First-principles data

We ran r²SCAN+rVV10 on a-Ge0.31Sb0.07Te0.32Se0.3 (remark: a learned potential made the glass) and found that its harmonic heat capacity (100 K) is 0.194 J/(g K), its harmonic heat capacity (150 K) is 0.225 J/(g K), its harmonic heat capacity (200 K) is 0.239 J/(g K), its harmonic heat capacity (250 K) is 0.246 J/(g K), its harmonic heat capacity (300 K) is 0.250 J/(g K) and its harmonic heat capacity (400 K) is 0.255 J/(g K).